HSE gives Br on O's site in α-NbO2 in I41/a (on the 16f site with 3 Nb neighbours at a mean 2.04 Å) (remark: a lower state may be missing; this method missed its lab check on levels) an emission linewidth at 300 K for hole capture by the 0 charge state of 0.44 eV.

harmonic transition-state theory on rev-vdW-DF2 gives the reaction Al(C2H5)(acac)* → Al(acac)* + C2H5* on Al-terminated θ-CuAl2(001) (acac: acetylacetonate) (remark: this method missed its lab check on barriers; the surface itself rearranges) a common logarithm of the rate constant of the back reaction in s⁻¹ per site, at 300 °C and unit coverages of 8.7.

transition-state theory on ωB97M-V//r2SCAN+rVV10 predicts that methoxo(methyl)bis(methylcyclopentadienyl)hafnium adsorbed on a full inhibitor layer of (dimethylamino)trimethylsilane (bound by SiMe3(NMe2) + H* → SiC3H9* + C2H7N; 2.8 per nm²), less one molecule per cell, on a-SiO$_2$ (4.1 OH/nm²) (at a gas pressure of 10 Pa, in a 1.45 nm² simulation cell) (remark: not checked against measurements; one patch of a glass that a learned potential made; the slab has a lower form; with estimated vibrations) has a log10(equilibrium coverage) of the molecularly adsorbed species at 250 °C, as a fraction of sites and with reactions neglected of -4.9.

RPBE + dilute-defect thermodynamics gives TiSi$_2$ in No. 63 (Si excess of 0.2 at.%) (remark: the same calculation in r2SCAN missed its lab check on diffusion in compounds; a lower path may exist) a Q$_{eff}$ for Ti vacancy-mediated diffusion, ∥ b, 300 °C (E$_f$ + E$_m$) of 6.13 eV, an effective diffusion activation energy parallel to b at 300 °C, divacancy mechanism, including formation and migration terms of 4.21 eV and an apparent activation energy for b-axis diffusion at 300 °C, Ti interstitial mechanism, formation plus migration of 8.64 eV.